Calculated properties

Crystal, Symmetry, Method, Result
trigonal CaZrTeO₆, P312, DFT (r2SCAN), lowest q = 0 optical phonon frequency ν_opt (minus sign if imaginary) 84.10 cm-1; average lattice thermal conductivity at 300 K 5.953 W/(m K); κ_L perpendicular to c at 300 K 7.053 W/(m K); average κ_L at 300 K (isotopically pure) 6.025 W/(m K)
Fe2Si, P-3m1, SevenNet-l3i5 (machine-learned potential), lowest q = 0 optical phonon frequency ν_opt (minus sign if imaginary) 153.8 cm-1
tetragonal LaIn₂Al, P4/mmm, HSE12s, lowest q = 0 optical phonon frequency ν_opt (minus sign if imaginary) 75.69 cm-1
orthorhombic Al₆P₅As, Pmm2, DFT (PBEsol), lowest q = 0 optical phonon frequency ν_opt (minus sign if imaginary) 78.92 cm-1